SevenNet-l3i5 (machine-learned potential) run on ZrTaCN (P4/mmm), +0.8% uniaxial deformation along [001] finished: strain energy per atom = 1.022 meV atom⁻¹, uniaxial normal stress (compression negative) = 3.440 GPa
LDA run on hcp Cu (P63/mmc), +2% biaxial strain in (0001), no Poisson relaxation (remark: doubtful) finished: strain energy per atom = 10.82 meV atom⁻¹
PBE+D3(BJ) run on CrO3 (Ama2), +1% uniaxial deformation along [100] finished: strain energy per atom = 0.340 meV atom⁻¹, uniaxial normal stress (compression negative) = 0.907 GPa
SevenNet-l3i5 (machine-learned potential) run on ordered Ga0.5Al1.5O3 (R3), -1.2% (0001) biaxial strain finished: strain energy per atom = 4.244 meV atom⁻¹, mean in-plane stress σ_∥ (positive = tensile) = -6.360 GPa
PBEsol run on Ge13Si (R3m), -3% (10-10) biaxial strain finished: strain energy per atom = 21.09 meV atom⁻¹, mean in-plane stress σ_∥ (positive = tensile) = -5.105 GPa
rigid-ion Morse (force field) run on Sn2GeSiO8 (Cmmm), +4.5% (001) biaxial strain finished: strain energy per atom = 55.35 meV atom⁻¹, mean in-plane stress σ_∥ (positive = tensile) = 17.29 GPa
MACE-MPA-0+D3(BJ) (machine-learned potential) run on β-Si3N4, -2.4% (0001) biaxial strain finished: strain energy per atom = 20.66 meV atom⁻¹, mean in-plane stress σ_∥ (positive = tensile) = -13.34 GPa
PBE run on enargite Cu3AsS4, -1.6% (001) biaxial strain finished: strain energy per atom = 4.757 meV atom⁻¹, mean in-plane stress σ_∥ (positive = tensile) = -2.477 GPa